DFT results

ordered InGa0.5Al0.5O3 [R3, rhombohedral] was studied in MACE-MPA-0+D3(BJ) (machine-learned potential), where its shear modulus (Hill average) equals 84.46 GPa, its Young's modulus (Hill average) equals 218.1 GPa, its elastic constant C11 equals 333.6 GPa, its elastic constant C12 equals 153.6 GPa, its elastic constant C13 equals 98.07 GPa and its elastic constant C33 equals 238.8 GPa.

Within SevenNet-0 (machine-learned potential), MnFePtNi9 [Amm2, orthorhombic] is found to have a shear modulus (Hill average) of 58.55 GPa and a Young's modulus (Hill average) of 159.7 GPa.

Within PBEsol, ordered Sn0.125Si0.375Ge0.5 [P-43m, cubic] is found to have a shear modulus (Hill average) of 47.52 GPa, a Young's modulus (Hill average) of 117.1 GPa, an elastic constant C11 of 120.0 GPa, an elastic constant C12 of 49.17 GPa and an elastic constant C44 of 57.88 GPa.

AuCu3-type YIn3 [Pm-3m] was studied in LDA, where its shear modulus (Hill average) equals 32.68 GPa, its Young's modulus (Hill average) equals 84.68 GPa, its elastic constant C11 equals 109.6 GPa, its elastic constant C12 equals 48.77 GPa, its elastic constant C44 equals 34.30 GPa and its Poisson's ratio (Hill average) equals 0.296.

Within MACE-MPA-0 (machine-learned potential), Ni2CuSn [Pmm2] is found to have a shear modulus (Hill average) of 49.03 GPa, a Young's modulus (Hill average) of 131.9 GPa, a Poisson's ratio (Hill average) of 0.345, a longitudinal speed of sound in a polycrystal of 4.714 km/s, a transverse speed of sound in a polycrystal of 2.292 km/s and an elastic Debye temperature of 323.4 K.

ZrTiGe2 [P4/mmm] was studied in PET-OMAD-S (machine-learned potential), where its shear modulus (Hill average) equals 44.49 GPa, its Young's modulus (Hill average) equals 118.2 GPa and its energy relative to the P-6m2 structure equals 51.33 meV/atom.

Within MACE-MPA-0 (machine-learned potential), Fe3MnPtNi [P3m1, trigonal] is found to have a shear modulus (Hill average) of 56.27 GPa, a Young's modulus (Hill average) of 151.3 GPa, an elastic constant C11 of 276.3 GPa, an elastic constant C12 of 101.7 GPa, an elastic constant C13 of 98.44 GPa and an elastic constant C33 of 308.2 GPa.

Mn6FeNi [Pm-3, cubic] was studied in SevenNet-l3i5 (machine-learned potential), where its shear modulus (Hill average) equals 84.71 GPa, its Young's modulus (Hill average) equals 224.6 GPa, its elastic constant C11 equals 367.9 GPa, its elastic constant C12 equals 138.6 GPa, its elastic constant C44 equals 69.06 GPa and its Poisson's ratio (Hill average) equals 0.326.

chalcopyrite CuGaSe2 [I-42d, tetragonal] was studied in PBEsol, where its shear modulus (Hill average) equals 29.96 GPa, its Young's modulus (Hill average) equals 78.90 GPa, its elastic constant C11 equals 96.75 GPa, its elastic constant C12 equals 59.18 GPa, its elastic constant C13 equals 59.25 GPa and its elastic constant C33 equals 96.74 GPa.

MoReP2 [P-3m1, trigonal] was studied in SevenNet-l3i5 (machine-learned potential), where its shear modulus (Hill average) equals 64.75 GPa, its Young's modulus (Hill average) equals 176.2 GPa, its elastic constant C11 equals 235.8 GPa, its elastic constant C12 equals 163.5 GPa, its elastic constant C13 equals 258.8 GPa and its elastic constant C33 equals 433.2 GPa.

FeNi3GaAl3 [P4mm, tetragonal] was studied in PET-OMat-S (machine-learned potential), where its shear modulus (Hill average) equals 69.26 GPa, its Young's modulus (Hill average) equals 181.5 GPa, its elastic constant C11 equals 208.6 GPa, its elastic constant C12 equals 131.8 GPa, its elastic constant C13 equals 140.6 GPa and its elastic constant C33 equals 193.5 GPa.

Within PET-MAD-S 1.6 (machine-learned potential), InAu2Sb3 [Imm2] is found to have a shear modulus (Hill average) of 12.55 GPa, a Young's modulus (Hill average) of 35.25 GPa, a Poisson's ratio (Hill average) of 0.404, a longitudinal speed of sound in a polycrystal of 3.005 km/s, a transverse speed of sound in a polycrystal of 1.207 km/s and an elastic Debye temperature of 133.9 K.

ordered GeSe0.5S0.5 [P4/mmm, tetragonal] was studied in PBE, where its shear modulus (Hill average) equals 47.56 GPa, its Young's modulus (Hill average) equals 113.2 GPa, its elastic constant C11 equals 121.2 GPa, its elastic constant C12 equals 52.70 GPa, its elastic constant C13 equals 9.04 GPa and its elastic constant C33 equals 164.7 GPa.

Within PET-OMat-S (machine-learned potential), PdCuCoSn [Pmm2, orthorhombic] is found to have a shear modulus (Hill average) of 35.63 GPa, a Young's modulus (Hill average) of 97.59 GPa, a Poisson's ratio (Hill average) of 0.369, a longitudinal speed of sound in a polycrystal of 4.192 km/s, a transverse speed of sound in a polycrystal of 1.907 km/s and an elastic Debye temperature of 261.1 K.

Within MACE-MPA-0 (machine-learned potential), half-Heusler LiZnP is found to have a shear modulus (Hill average) of 44.22 GPa, a Young's modulus (Hill average) of 109.7 GPa, an elastic constant C11 of 126.7 GPa, an elastic constant C12 of 42.27 GPa, an elastic constant C44 of 45.61 GPa and a Poisson's ratio (Hill average) of 0.240.

YInGa2O6 [R3, rhombohedral] was studied in SevenNet-l3i5 (machine-learned potential), where its shear modulus (Hill average) equals 60.59 GPa, its Young's modulus (Hill average) equals 162.0 GPa, its elastic constant C11 equals 273.6 GPa, its elastic constant C12 equals 144.9 GPa, its elastic constant C13 equals 105.6 GPa and its elastic constant C33 equals 240.5 GPa.